First-principles data

Mn4Cu (space group I4/mmm), (103) surface; DFT (r2SCAN); γ_surf 1.94 J/m^2
Sn₄Pb₂SrBa₂ (space group P3̄m1); r2SCAN+rVV10; ΔH_f -0.65 eV per atom
Ti₂ZrO₂ (space group Cmmm); DFT (r2SCAN); bulk elastic modulus 197 GPa
Os₃TiSc₂Bi₃Rb₂O₁₈ (space group P3); hybrid DFT (HSE06); mean atomic volume 13.3 Å³/atom
Ti₈SrBa₇O₂₄ (space group I4mm); hybrid DFT (HSE06); theoretical band-gap energy 3.37 eV
AlGaCo (space group F4̄3m); DFT (r2SCAN); mean atomic volume 14.6 Å³/atom
Ni₄La₃ (space group Cmcm); DFT (r2SCAN); theoretical band-gap energy 0.00 eV
CuLuO₃ (space group P6₁22); r2SCAN+U; shear elastic modulus 68.2 GPa; Young's modulus (Y) 180 GPa